| compound | space group | system | theory | HSE06 mean hole effective mass without spin-orbit coupling [m0] |
|---|---|---|---|---|
| SnP₂Se₆ | R3 | carriers: holes | HSE06 without spin-orbit coupling, averaged at 300 K, over all directions | 0.90 |